First-principles data

According to PBEsol on rescaled r2SCAN geometries, a free-standing [10-10] nanowire (d = 0.99 nm) of Cu2Al3 (space group P-3m1) (38 atoms per repeat, as Al22Cu16, 300 K, current along the wire) (remark: not checked against measurements; run without spin, though it may be magnetic) has a ballistic conductance of 5.40 G₀, a ballistic conductance per cross-sectional area of 0.539 ×10¹⁵ S/m², a ratio to the bulk's ballistic conductance per area of 0.911 and a ratio to the bulk's conductivity (at the same constant relaxation time) of 0.281.
According to r2SCAN meta-GGA, a free-standing [110] nanowire (d = 0.55 nm) of W2N (space group I41/amd) (12 atoms per repeat, as W8N4, 300 K, current along the wire) (remark: not checked against measurements; partly reconstructed from the ideal cut; magnetic here, unlike the bulk, perhaps spuriously; functionals differ widely on its moments; its moments gain little, and may vanish with more k-points; gapped, so only thermal carriers conduct and the value is very unsure) has a ballistic conductance of 0.0909 G₀, a ballistic conductance per cross-sectional area of 0.0295 ×10¹⁵ S/m², a ratio to the bulk's ballistic conductance per area of 0.0340 and a ratio to the bulk's conductivity (at the same constant relaxation time) of 0.0053.
At the r2SCAN on rescaled PBEsol geometries level, a free-standing [100] nanowire (d = 1 nm) of Ni (space group Fm-3m) (26 atoms per repeat, 300 K, current along the wire) (remark: not checked against measurements; a lower magnetic state may have been missed) shows a ballistic conductance of 10.6 G₀, a ballistic conductance per cross-sectional area of 1.04 ×10¹⁵ S/m², a ratio to the bulk's ballistic conductance per area of 0.619, a ratio to the bulk's conductivity (at the same constant relaxation time) of 0.632 and a share of the ballistic conductance in the majority spin channel of 53 %.
At the RPBE on rescaled r2SCAN geometries level, a free-standing [100] nanowire (d = 0.47 nm) of OsSi (space group Pm-3m) (4 atoms per repeat, as Os2Si2, 300 K, current along the wire) (remark: not checked against measurements; run without spin, though it may be magnetic) shows a ballistic conductance (Fermi level shifted by -0.2 eV) of 3.01 G₀, a ballistic conductance (Fermi level shifted by -0.1 eV) of 3.23 G₀, a ballistic conductance (Fermi level shifted by +0.1 eV) of 3.99 G₀ and a ballistic conductance (Fermi level shifted by +0.2 eV) of 4.02 G₀.
At the RPBE on rescaled r2SCAN geometries level, a free-standing [2-1-10] nanowire (d = 0.64 nm) of Re (space group P63/mmc) (6 atoms per repeat, 300 K, current along the wire) (remark: not checked against measurements) shows a ballistic conductance of 5.57 G₀, a ballistic conductance per cross-sectional area of 1.33 ×10¹⁵ S/m², a ratio to the bulk's ballistic conductance per area of 1.21 and a ratio to the bulk's conductivity (at the same constant relaxation time) of 1.07.
At the r2SCAN meta-GGA level, a free-standing [100] nanowire (d = 1.71 nm) of NbP (space group I41md) (48 atoms per repeat, as Nb24P24, 300 K, current along the wire) (remark: not checked against measurements; magnetic here, unlike the bulk, perhaps spuriously) shows a ballistic conductance of 6.14 G₀, a ballistic conductance per cross-sectional area of 0.206 ×10¹⁵ S/m², a ratio to the bulk's ballistic conductance per area of 3.42, a ratio to the bulk's conductivity (at the same constant relaxation time) of 1.19 and a share of the ballistic conductance in the majority spin channel of 52 %.
According to r2SCAN meta-GGA, a free-standing [110] nanowire (d = 1.49 nm) of AuAl2 (space group Fm-3m) (41 atoms per repeat, as Al27Au14, 300 K, current along the wire) (remark: not checked against measurements; partly reconstructed from the ideal cut) has a ballistic conductance of 10.6 G₀, a ballistic conductance per cross-sectional area of 0.470 ×10¹⁵ S/m², a ratio to the bulk's ballistic conductance per area of 0.660 and a ratio to the bulk's conductivity (at the same constant relaxation time) of 0.495.
According to r2SCAN meta-GGA, a free-standing [111] nanowire (d = 0.96 nm) of OsAl (space group Pm-3m) (28 atoms per repeat, as Al14Os14, 300 K, current along the wire) (remark: not checked against measurements; magnetic here, unlike the bulk, perhaps spuriously; functionals differ widely on its moments) has a ballistic conductance of 6.12 G₀, a ballistic conductance per cross-sectional area of 0.653 ×10¹⁵ S/m², a ratio to the bulk's ballistic conductance per area of 0.474, a ratio to the bulk's conductivity (at the same constant relaxation time) of 0.173 and a share of the ballistic conductance in the majority spin channel of 43 %.